Computed values

Formula; System; Functional; Remark; Infrared intensity I_⊥ (per cell, field perpendicular to the surface plane) [km/mol]
OH-terminated α-cristobalite SiO2(101) with 4.9 single Si-OH groups per nm²; "band of the symmetric C-H stretch of CH3 bonded to C (mixed with the antisymmetric C-H stretch of CH3 bonded to N; one mode per cell) at the reacting site before the step O-Hf(NEtMe)(OH)2* + H2O → O-Hf(OH)3* + HNEtMe (earlier: Hf(NEtMe)4 binds at O-H and loses NEtMe as HNEtMe, then H2O replaces the grafted group's NEtMe with OH, releasing HNEtMe (twice)), supercell cross-section 1.6 nm²"; rev-vdW-DF2; not checked against measurements; 0.1
silicon (100)-(2×1) surface with one OH group and one hydrogen atom per dimer and the groups lined up on one side of the row; band of the Si-O stretch of OH bonded to Hf and Si (one mode per cell) at the reacting site after the step O-H* + HfCl4 → O-HfCl3* + HCl, supercell cross-section 1.2 nm²; rev-vdW-DF2; "not checked against measurements; the product may have lower forms"; 32
a-InGaZnO4 terminated by OH at an areal density of 6.9 nm⁻²; "band of the bend of OH bonded to two Zn (mixed with the bend of OH bonded to Ga; the higher in wavenumber of 2 such; one mode per cell) at the reacting site before the step O-H* + O-SiH2(NEt2)* → (O)2SiH2* + HNEt2 (earlier: SiH2(NEt2)2 binds at O-H and loses NEt2 as HNEt2), supercell cross-section 1.2 nm²"; PBEsol; "not checked against measurements; one small patch, and a learned potential made the glass"; 2.3